r2SCAN predicts that iron diffusing by the vacancy mechanism in TiB2 (P6/mmm) (replacing titanium, with a titanium-site vacancy as its partner) has a Bader charge of Fe in the lowest-energy configuration of 0.90 e, a Fe magnetic moment in the lowest-energy configuration of 2.92 Bohr magnetons, a relaxation volume in the lowest-energy state of -2.9 Å³, a shortest Fe-B distance in the lowest-energy state of 2.36 Å and a shortest Fe-Ti distance in the lowest-energy state of 3.01 Å. r2SCAN predicts that iron diffusing by the vacancy mechanism in WC (P-6m2) (replacing tungsten, with a tungsten-site vacancy as its partner) has a Bader charge of Fe in the lowest-energy configuration of 0.85 e, a Fe magnetic moment in the lowest-energy configuration of 2.14 Bohr magnetons, a relaxation volume in the lowest-energy state of -5.2 Å³, a shortest Fe-C distance in the lowest-energy state of 2.14 Å and a shortest Fe-W distance in the lowest-energy state of 2.78 Å. r2SCAN gives interstitial Fe in MoN (Pnma) a net Bader charge of iron of 0.42 e, a magnetic moment on the Fe atom of 0 Bohr magnetons, a relaxation volume of 11.6 Å³ and a minimum Fe-N distance of 1.79 Å. r2SCAN gives iron diffusing by the vacancy mechanism in TaC (Fm-3m) (replacing tantalum, with a tantalum-site vacancy as its partner) a q_Bader(Fe) at the transition state of 0.83 e, a m_Fe at the TS of 2.60 Bohr magnetons, a relaxation volume at the saddle point of 3.7 Å³ and a shortest Fe–C separation in the transition-state geometry of 1.97 Å. r2SCAN gives an added Fe atom in organosilicate glass (SiCOH), methyl-to-silicon ratio 2:3 (q = -1, ensemble mean over amorphous models, lowest-energy site in each) (remark: the glass is a bond-switching model) a Fe Bader charge of 0.48 e and a total magnetisation of 3 Bohr magnetons. r2SCAN predicts that Fe_Si in CoSi2 (Fm-3m) has a net Bader charge of iron of 0.47 e, a magnetic moment on the Fe atom of 2.51 Bohr magnetons, a relaxation volume of 1.0 Å³, a minimum Fe-Co distance of 2.28 Å and a minimum Fe-Si distance of 2.67 Å. r2SCAN gives Fe_i in W2C (P-31m) a net Bader charge of iron of -0.26 e, a magnetic moment on the Fe atom of 0 Bohr magnetons, a relaxation volume of 9.5 Å³, a minimum Fe-C distance of 2.07 Å and a minimum Fe-W distance of 2.37 Å.